First-principles data

With r²SCAN+U, we obtain for the copper cadmium platinum oxide Cu16Cd7PtO32 in I-4 a V/N of 11 Å3/atom.

Calculations on the TiGeSi(010) surface in Cmcm with DFT (r2SCAN) (remark: on (010), next to Ge and Ti) yield an EFS(H2O dissociation, adjacent fragments, r²SCAN) of -0.09 eV.